crystal & space group & case & theory & result \\
\hline
ordered Hf$_{0.25}$Zr$_{0.25}$Ti$_{0.5}$Si$_2$ & Pmm2, No. 25 & neutral zirconium-on-hafnium antisite, 48-atom supercell & DFT-PBEsol & DOS within ~0.4 eV of E$_F$ 0.270 states/eV per atom \\
Ga3Al2P4Sb & Imm2 & (010) surface, 7.9 Å film & BLYP & ionization potential (IP) 4.38 eV \\
Mo$_6$Cr$_7$ & R$\bar{3}$m, No. 166 & tantalum on the molybdenum site (8-fold site), substituted fraction x = 1/24 & DFT-r2SCAN & unit-cell parameter a 4.808 Å; lattice constant c 26.34 Å; average of the 8 shortest interatomic distances from the doping site 2.710 Å; ΔV$_{atom}$/V$_{atom}$ 0.349 % \\
La$_2$Al$_2$Se & - & (11$\bar{2}$0) thin film, roughly 9 angstroms thick, using the ordered phase's crystallographic axes, outermost lanthanum atoms replaced by lutetium & HISS & vacuum work function 4.04 eV \\
Mg$_3$Zn$_8$Al & Cm, No. 8 & neutral aluminum-on-magnesium antisite (next to 1 Al, 3 Mg and 12 Zn), 36-atom supercell & DFT-PBEsol & DOS within ~0.4 eV of E$_F$ 0.299 states/eV per atom \\
Sr3In11 & C2/m & La substituting for Sr (12-fold site), 1 in 6 & DFT-HSE06 & DOS within ~0.4 eV of E$_F$ 0.329 states/eV per atom \\
PdAu$_8$ & - & (110) thin film, t$_{film}$ ≈ 12 Å, surface ∥ parent {100}_cubic, outermost Au → Pt & SOGGA & DOS within ~0.2 eV of E$_F$ 1.187 states/eV per atom \\
trirutile WV$_2$O$_6$ & - & - & PBEsol+DMFT & largest long-lived d-shell local moment in the paramagnetic state 1.907 Bohr magnetons; maximum instantaneous local moment of a d shell 2.151 Bohr magnetons \\